Computed values

Crystal & Space group & System & Theory & Remark & Surface energy [J m-2] \\
\hline
TiRu$_5$Si$_4$(101) & P4/mmm & 8.6 Å film & HISS & doubtful: it includes the strain energy of another functional's geometry & 2.95 \\
Ru$_4$Rh(0001) & P$\bar{3}$m1 & 21.3 Å film & DFT (PBEsol) & - & 2.33 \\
Ca5PdAg4 & P4/mmm & (110) surface, 7.6 Å film & DFT (PBEsol) & - & 0.71 \\
CaZrP$_2$(11$\bar{2}$0) & R3m & 5.7 Å film & HSE06 hybrid DFT & doubtful: it includes the strain energy of another functional's geometry & 1.31 \\
MgY$_2$Se$_3$(100) & I4/mmm & 7.9 Å film & r²SCAN+SOC & doubtful: it includes the strain energy of another functional's geometry & 0.94 \\
Ni$_2$CuGe$_4$(0001) & R$\bar{3}$m & 16.2 Å film & BEEF-vdW & doubtful: it includes the strain energy of another functional's geometry & 0.86 \\
MnAlSi(001) & P4/nmm & 11.4 Å film & r2SCAN meta-GGA & doubtful: it includes the strain energy of another functional's geometry & 1.66 \\
MgZn$_2$Te$_3$(010) & Cc & 13.2 Å film & optPBE-vdW & doubtful: it includes the strain energy of another functional's geometry & 0.40 \\